{"formula": "amorphous In-Ga-Zn-O (In:Ga:Zn = 2:2:1)", "case": "O atom (bonded to 1 Ga and 3 Zn at 1.82 to 2.03 Å), non-defective cell, melt-quench realization 4", "xc": "r2SCAN with semicore states", "remark": "such values missed their lab check; a learned potential made the glass", "¹⁷O quadrupolar coupling constant C_Q [MHz]": -2.99}
{"formula": "amorphous In-Ga oxide (In:Ga = 3:1)", "case": "O atom (bonded to 3 In and 1 Ga; 2.70 Å from the defect) at interstitial H (charge -1; as H on metal; nearest metals In at 1.9 Å, In at 2.0 Å, Ga at 3.0 Å, In at 3.1 Å and In at 3.4 Å)", "xc": "r2SCAN", "remark": "such values missed their lab check; a learned potential made the glass; usually not the lowest form at this charge; includes a lasting rearrangement of the glass", "¹⁷O quadrupolar coupling constant C_Q [MHz]": -2.41, "quadrupole asymmetry parameter η": 0.56}